Calculated properties

r2SCAN gives a (11-20)-oriented MgCdPo2 surface (No. 160) an IP of 5.33 eV.